α-cristobalite SiO2(101) with 4.9 F per nm², one impact of a neutral 50 eV Ar atom, incident along the normal, aimed at a point 0.1 Å from the highest Si atom, on a line that passes 0.72 Å from F 1.3 Å above the top and 0.10 Å from Si 0.1 Å below the top, slab at 0 K, depths below the host's highest atom, negative above it by r²SCAN molecular dynamics (remark: one trajectory, not a mean) -> projectile depth at 0.8 fs -4.47 angstrom, projectile depth at 5 fs -3.82 angstrom, projectile depth at 9.2 fs -3.17 angstrom, projectile depth at 13.5 fs -2.55 angstrom, projectile depth at 16.1 fs -2.22 angstrom, projectile depth at 19.2 fs -1.90 angstrom
initially bare TiN(100), after adding 8.4 O per nm², one impact of a neutral 25 eV Ar atom, incidence along the surface normal, impact parameter 1.91 Å with respect to O at height 0.2 Å and 0.89 Å with respect to N at depth 2.0 Å, surface temperature 0 K, depth counted downward from the top host atom by r²SCAN molecular dynamics (remark: one trajectory, not a mean) -> projectile depth at 1.2 fs -2.96 angstrom, projectile depth at 7.1 fs -2.31 angstrom, projectile depth at 13 fs -1.66 angstrom, projectile depth at 19 fs -1.02 angstrom, projectile depth at 25 fs -0.38 angstrom, projectile depth at 31.2 fs 0.24 angstrom
(2×1)-reconstructed silicon (100) surface with one chlorine atom bonded to each dimer atom, one impact of a neutral 25 eV Cl atom, normal incidence, impact parameter 1.91 Å to Si (1.2 Å below the top) and 0.14 Å to another Si (2.5 Å below the top), slab at 0 K, at the instant of peak force on the projectile by r²SCAN molecular dynamics (remark: the slab is thin for this impact; one trajectory, not a mean) -> vertical distance of the projectile below the host's top atom (negative above it) 1.18 angstrom
bare Ru(0001), one impact of a neutral 5 eV Cl atom, incident along the normal, aimed at a point 0.1 Å from the highest Ru atom, on a line that passes 0.10 Å from Ru at the top and 1.48 Å from Ru 2.0 Å below the top, slab at 0 K, depths below the host's highest atom, negative above it by r²SCAN molecular dynamics (remark: one trajectory, not a mean) -> projectile depth at 75.5 fs -2.93 angstrom, projectile depth at 101.3 fs -3.51 angstrom, projectile depth at 181.7 fs -4.22 angstrom, projectile depth at 262.1 fs -3.58 angstrom, projectile depth at 334.1 fs -1.96 angstrom, projectile depth at 392.2 fs -2.41 angstrom
monoclinic HfO2(-111) after fluorination to a coverage of 18.3 F/nm², one impact of a neutral 25 eV Cl atom, incidence along the surface normal, impact parameter 1.14 Å with respect to F at height 1.0 Å and 1.30 Å with respect to Hf at depth 0.5 Å, surface temperature 0 K, depth counted downward from the top host atom by r²SCAN molecular dynamics (remark: one trajectory, not a mean) -> projectile depth at 35.4 fs -0.59 angstrom, projectile depth at 41.6 fs -0.36 angstrom, projectile depth at 74.3 fs -0.55 angstrom, projectile depth at 106.4 fs -1.56 angstrom, projectile depth at 152.2 fs -2.68 angstrom, projectile depth at 211.3 fs -3.66 angstrom